Cr4N [Cmmm], at 5 GPa / PBEsol+DMFT / largest paramagnetic-state d-shell local moment at long times 0.475 μB / largest unscreened (instantaneous) d-shell local moment 2.097 μB / quasiparticle mass enhancement 1.481
ordered Lu2Te1.5S1.5 [#6] / PBEsol / volume per atom 27.7 Å³ per atom
HfGe3Si2N8 [#160] / PBEsol / C13 138.8 GPa / C33 439.3 GPa / C44 106.7 GPa / polycrystalline Poisson's ratio ν (Hill average) 0.286 / polycrystalline longitudinal elastic wave velocity vl 7.774 km s⁻¹ / speed of sound (shear waves, polycrystal) 4.254 km s⁻¹
Sn2CdPbSe4 [#10], (001) biaxial strain, ε = +1.6% / HISS / computed band-gap energy 0.00 eV
NiRu [#129] / revTPSS / volume per atom 12.0 Å³ per atom
chalcopyrite copper gallium selenide / r2SCAN+D3(BJ)-ATM / ΔEf -0.57 eV per atom [lab value: formation enthalpy = -316.6 kJ/mol]
Pt3RuSr8 [#221] / TM / ΔEf -0.16 eV per atom
W2TaTi [#216] / r2SCAN / ρ(300 K) 12.1 uOhm cm